Formula; Case; Functional; Remark; Result
amorphous In-Ga-Zn oxide (In:Ga:Zn = 3:1:2); "O atom (neighbours Zn at 1.97 Å (which has 3 O), Zn at 2.00 Å (4 O), Zn at 2.09 Å (4 O), In at 2.10 Å (5 O); 2.43 Å from the defect) at an O vacancy (charge 0; the missing O was bonded to 2 In and 2 Zn; nearest metals Zn at 1.7 Å, In at 2.0 Å, Zn at 2.3 Å, In at 2.5 Å and In at 3.2 Å)"; DFT-r2SCAN; "not checked against measurements; a learned potential made the glass; it may ionize in a larger cell; with the core hole its sign may differ"; "O 1s binding energy shift in the initial-state approximation, relative to the O mean in the pristine film 0.56 eV; initial-state O 1s core-level binding energy shift relative to the same atom in the defect-free structure 0.70 eV"
non-crystalline InGaZnO4; "O atom (neighbours Ga at 1.84 Å (which has 4 O), Zn at 1.95 Å (4 O), In at 2.09 Å (5 O); 2.58 Å from the defect) at an O vacancy holding one H (charge +1; as H on metal; the missing O was bonded to 1 In, 1 Ga and 1 Zn; nearest metals Zn at 2.0 Å, Ga at 2.0 Å, In at 2.5 Å, Ga at 2.7 Å and Ga at 3.1 Å)"; DFT-r2SCAN; "not checked against measurements; a learned potential made the glass; without the cell's charged background, about 0.2 eV higher per unit of positive charge; with the core hole its sign may differ"; "O 1s binding energy shift in the initial-state approximation, relative to the O mean in the pristine film 0.44 eV; initial-state O 1s core-level binding energy shift relative to the same atom in the defect-free structure -0.31 eV"
amorphous mixed oxide of indium, gallium and zinc in the atomic proportions 3:2:1; "O atom (bonded to 3 In and 1 Zn; 3.88 Å from the defect) at an O vacancy holding one H (charge -1; as H on metal; the missing O was bonded to 2 In and 2 Ga; nearest metals Ga at 2.0 Å, In at 2.1 Å, In at 2.2 Å, Ga at 2.2 Å and In at 3.5 Å)"; DFT-r2SCAN; "not checked against measurements; a learned potential made the glass; metals trap two of the electrons, and in HSE06 such forms are almost never as stable as charge +1; without the cell's charged background, about 0.2 eV higher per unit of positive charge; with the core hole its sign may differ"; "O 1s binding energy shift in the initial-state approximation, relative to the O mean in the pristine film -0.42 eV; initial-state O 1s core-level binding energy shift relative to the same atom in the defect-free structure -0.26 eV"
amorphous mixed oxide of indium, gallium and zinc in the atomic proportions 3:1:1; "O atom (bonded to 2 In and 2 Ga; 3.02 Å from the defect) at an O vacancy holding one H (charge -1; as H on metal; the missing O was bonded to 2 In and 2 Zn; nearest metals Ga at 1.6 Å, In at 1.6 Å, Zn at 2.1 Å, Ga at 3.2 Å and Zn at 3.4 Å)"; DFT-r2SCAN; "not checked against measurements; a learned potential made the glass; it may ionize in a larger cell; metals trap two of the electrons, and in HSE06 such forms are almost never as stable as charge +1; without the cell's charged background, about 0.2 eV higher per unit of positive charge; with the core hole its sign may differ"; "O 1s binding energy shift in the initial-state approximation, relative to the O mean in the pristine film 0.40 eV; initial-state O 1s core-level binding energy shift relative to the same atom in the defect-free structure 0.04 eV"
amorphous In-Ga-Zn oxide (In:Ga:Zn = 2:2:1); "O atom (bonded to 2 In and 2 Ga; to 2 In and 1 Ga without the defect; 3.34 Å from the defect) at interstitial H (charge -1; as a hydroxyl; nearest metals Ga at 2.7 Å, In at 2.7 Å, In at 2.8 Å, In at 2.9 Å and In at 3.1 Å)"; DFT-r2SCAN; "not checked against measurements; a learned potential made the glass; metals trap two of the electrons, and in HSE06 such forms are almost never as stable as charge +1; without the cell's charged background, about 0.2 eV higher per unit of positive charge; with the core hole its sign may differ"; "O 1s binding energy shift in the initial-state approximation, relative to the O mean in the pristine film -0.53 eV; initial-state O 1s core-level binding energy shift relative to the same atom in the defect-free structure -0.03 eV"
amorphous In-Zn-O with In:Zn = 5:1; "O atom (bonded to 4 In; 2.66 Å from the defect) at an O vacancy holding two H (charge +2; as one H on metal and a hydroxyl; the missing O was bonded to 3 In; nearest metals In at 2.1 Å, In at 2.1 Å, In at 2.3 Å, In at 3.4 Å and In at 3.6 Å)"; DFT-r2SCAN; "not checked against measurements; a learned potential made the glass; includes a lasting rearrangement of the glass; without the cell's charged background, about 0.2 eV higher per unit of positive charge; with the core hole its sign may differ"; "O 1s binding energy shift in the initial-state approximation, relative to the O mean in the pristine film 0.03 eV; initial-state O 1s core-level binding energy shift relative to the same atom in the defect-free structure 0.14 eV"
amorphous In-Ga-Zn oxide (In:Ga:Zn = 1:3:6); "O atom (bonded to 1 In, 1 Ga and 2 Zn; 3.37 Å from the defect) at an O vacancy (charge +2; the missing O was bonded to 1 Ga and 3 Zn; nearest metals Zn at 2.1 Å, Ga at 2.3 Å, Zn at 2.5 Å, Zn at 2.6 Å and Zn at 3.1 Å)"; DFT-r2SCAN; "not checked against measurements; a learned potential made the glass; includes a lasting rearrangement of the glass; without the cell's charged background, about 0.2 eV higher per unit of positive charge; with the core hole its sign may differ"; "O 1s binding energy shift in the initial-state approximation, relative to the O mean in the pristine film -0.22 eV; initial-state O 1s core-level binding energy shift relative to the same atom in the defect-free structure -0.06 eV"
amorphous mixed oxide of indium, gallium and zinc in the atomic proportions 2:1:3; "O atom (bonded to 1 In and 2 Zn; 2.77 Å from the defect) at interstitial H (charge -1; as H on metal; nearest metals Zn at 1.7 Å, In at 2.0 Å, Zn at 3.0 Å, In at 3.0 Å and Zn at 3.5 Å)"; DFT-r2SCAN; "not checked against measurements; a learned potential made the glass; usually not the lowest form at this charge; without the cell's charged background, about 0.2 eV higher per unit of positive charge; with the core hole its sign may differ"; "O 1s binding energy shift in the initial-state approximation, relative to the O mean in the pristine film -0.44 eV; initial-state O 1s core-level binding energy shift relative to the same atom in the defect-free structure -0.34 eV"
amorphous In-Ga-Zn oxide (In:Ga:Zn = 1:3:2); "O atom (bonded to 2 Ga and 1 Zn; 3.60 Å from the defect) at interstitial H (charge +1; as a hydroxyl; nearest metals Ga at 2.4 Å, Ga at 2.5 Å, Ga at 2.5 Å, Ga at 2.7 Å and In at 3.2 Å)"; DFT-r2SCAN; "not checked against measurements; a learned potential made the glass; without the cell's charged background, about 0.2 eV higher per unit of positive charge; with the core hole its sign may differ"; "O 1s binding energy shift in the initial-state approximation, relative to the O mean in the pristine film 0.21 eV; initial-state O 1s core-level binding energy shift relative to the same atom in the defect-free structure 0.22 eV"
amorphous mixed oxide of indium, gallium and zinc in the atomic proportions 5:1:6; "O atom (bonded to 2 In and 2 Zn; 3.56 Å from the defect) at an O vacancy holding one H (charge +1; as H on metal; the missing O was bonded to 2 In and 2 Zn; nearest metals Zn at 2.0 Å, In at 2.3 Å, Zn at 2.4 Å, In at 2.5 Å and Zn at 2.9 Å)"; DFT-r2SCAN; "not checked against measurements; a learned potential made the glass; without the cell's charged background, about 0.2 eV higher per unit of positive charge; with the core hole its sign may differ"; "O 1s binding energy shift in the initial-state approximation, relative to the O mean in the pristine film 0.29 eV; initial-state O 1s core-level binding energy shift relative to the same atom in the defect-free structure 0.14 eV"
amorphous mixed oxide of indium, gallium and zinc in the atomic proportions 2:1:1; O vacancy (charge +2); DFT-r2SCAN; "not checked against measurements; a learned potential made the glass; without the cell's charged background, about 0.2 eV higher per unit of positive charge; with the core hole its sign may differ; some sites aren't minima in HSE06; some sites include a lasting rearrangement of the glass"; "initial-state O 1s ⟨EB(with defect) − EB(without defect)⟩ over the same O atoms within 4 Å of the defect (average of 26 sites) 0.17 eV; initial-state O 1s binding energy shift (averaged over O atoms within 4 Å of the defect, relative to the same atoms in the defect-free structure, minimum of 26 sites) -0.26 eV; maximum over 26 defect sites of the mean initial-state O 1s core-level binding-energy shift of O atoms within 4 Å of the defect, relative to the same atoms without the defect 0.47 eV"
amorphous mixed oxide of indium, gallium and zinc in the atomic proportions 5:1:3; "O atom (bonded to 3 In; 2.72 Å from the defect) at interstitial H (charge -1; as a hydroxyl; nearest metals Zn at 2.6 Å, In at 2.6 Å, Zn at 3.0 Å, In at 3.0 Å and In at 3.2 Å)"; DFT-r2SCAN; "not checked against measurements; a learned potential made the glass; it may ionize in a larger cell; metals trap two of the electrons, and in HSE06 such forms are almost never as stable as charge +1; includes a lasting rearrangement of the glass; without the cell's charged background, about 0.2 eV higher per unit of positive charge; with the core hole its sign may differ"; "O 1s binding energy shift in the initial-state approximation, relative to the O mean in the pristine film -0.72 eV; initial-state O 1s core-level binding energy shift relative to the same atom in the defect-free structure -0.47 eV"
amorphous In-Ga-Zn oxide (In:Ga:Zn = 1:2:1); "O atom (bonded to 3 Ga; 3.54 Å from the defect) at an O vacancy holding one H (charge -1; as H on metal; the missing O was bonded to 2 In and 1 Ga; nearest metals Ga at 1.6 Å, In at 1.9 Å, In at 2.3 Å, In at 3.2 Å and Zn at 3.3 Å)"; DFT-r2SCAN; "not checked against measurements; a learned potential made the glass; metals trap two of the electrons, and in HSE06 such forms are almost never as stable as charge +1; without the cell's charged background, about 0.2 eV higher per unit of positive charge; with the core hole its sign may differ"; "O 1s binding energy shift in the initial-state approximation, relative to the O mean in the pristine film 0.23 eV; initial-state O 1s core-level binding energy shift relative to the same atom in the defect-free structure 0.45 eV"
non-crystalline Ga2O3; "O atom (bonded to 4 Ga; 3.16 Å from the defect) at an O vacancy holding one H (charge +1; as H on metal; the missing O was bonded to 3 Ga; nearest metals Ga at 1.7 Å, Ga at 1.9 Å, Ga at 2.1 Å, Ga at 3.3 Å and Ga at 3.4 Å)"; DFT-r2SCAN; "not checked against measurements; a learned potential made the glass; without the cell's charged background, about 0.2 eV higher per unit of positive charge; with the core hole its sign may differ"; "O 1s binding energy shift in the initial-state approximation, relative to the O mean in the pristine film 0.62 eV; initial-state O 1s core-level binding energy shift relative to the same atom in the defect-free structure 0.32 eV"
non-crystalline In2O3; "O atom (bonded to 4 In; 3.08 Å from the defect) at interstitial H (charge -1; as H on metal; nearest metals In at 1.8 Å, In at 2.2 Å, In at 2.8 Å, In at 3.4 Å and In at 3.5 Å)"; DFT-r2SCAN; "not checked against measurements; a learned potential made the glass; usually not the lowest form at this charge; without the cell's charged background, about 0.2 eV higher per unit of positive charge; with the core hole its sign may differ"; "O 1s binding energy shift in the initial-state approximation, relative to the O mean in the pristine film 0.21 eV; initial-state O 1s core-level binding energy shift relative to the same atom in the defect-free structure -0.06 eV"
amorphous In-Zn oxide (In:Zn = 1:5); interstitial H (charge -1); DFT-r2SCAN; "not checked against measurements; a learned potential made the glass; without the cell's charged background, about 0.2 eV higher per unit of positive charge; with the core hole its sign may differ; most sites probably have a lower form"; "initial-state O 1s ⟨EB(with defect) − EB(without defect)⟩ over the same O atoms within 4 Å of the defect (average of 8 sites) -0.10 eV; initial-state O 1s binding energy shift (averaged over O atoms within 4 Å of the defect, relative to the same atoms in the defect-free structure, minimum of 8 sites) -0.24 eV; maximum over 8 defect sites of the mean initial-state O 1s core-level binding-energy shift of O atoms within 4 Å of the defect, relative to the same atoms without the defect 0.04 eV"